Fe5Sn (space group P-3m1) | r2SCAN meta-GGA | formation energy 0.1 eV/atom
RbKNaAlH2F4 (space group P42/mmc) | r2SCAN meta-GGA | formation energy -2.4 eV/atom
HgCdAsBr (space group Pmma) | r2SCAN+rVV10 | formation energy -0.4 eV/atom
La6Al6Sn36Sb11 (space group P-3m1) | r2SCAN meta-GGA | formation energy -0.3 eV/atom
HfBi (space group Pnma) | r2SCAN meta-GGA | formation energy -0.2 eV/atom
ordered AuCd0.75Zn0.25 (space group P4/mmm) | r2SCAN meta-GGA | formation energy -0.2 eV/atom
CuTcO4 (space group I-4) | r2SCAN+U | formation energy -1.3 eV/atom
AlAs (space group P63mc) | r2SCAN meta-GGA | formation energy -0.6 eV/atom [lab value: AlAs (F-43m): formation enthalpy -27.8 kcal/mol (298 K)]
La3Mg2P2Se2 (space group R-3m) | r2SCAN+rVV10 | formation energy -1.7 eV/atom
chalcopyrite BeSiN2 | r2SCAN+rVV10 | formation energy -1.5 eV/atom
YZnGe (space group P63/mmc) | r2SCAN meta-GGA | formation energy -0.8 eV/atom
Mg5Ga6O14 (space group P-1) | r2SCAN meta-GGA | formation energy -2.5 eV/atom
GeSb2Te (space group R3m) | r2SCAN meta-GGA | formation energy 0.0 eV/atom
PdGeTe (space group P213) | r2SCAN+rVV10 | formation energy -0.3 eV/atom
Li2PdAg2 (space group R-3m) | rev-vdW-DF2 | formation energy -0.2 eV/atom
Ba3Y4O9 (space group P6322) | r2SCAN meta-GGA | formation energy -3.4 eV/atom